DFT results

* non-crystalline InGaZnO4 formed by cooling at 270 kelvin per picosecond, O atom (bonded to 2 In and 2 Zn; 3.19 Å from the defect) at interstitial H (charge -1; as a hydroxyl; nearest metals Zn at 2.5 Å, Ga at 2.8 Å, In at 2.9 Å, Zn at 3.0 Å and Ga at 3.1 Å): r2SCAN (remark: such values missed their lab check; a learned potential made the glass; metals trap two of the electrons, and in HSE06 such forms are almost never as stable as charge +1; includes a lasting rearrangement of the glass) quadrupole coupling C_Q of ¹⁷O 1.66 MHz, field-gradient asymmetry η 0.48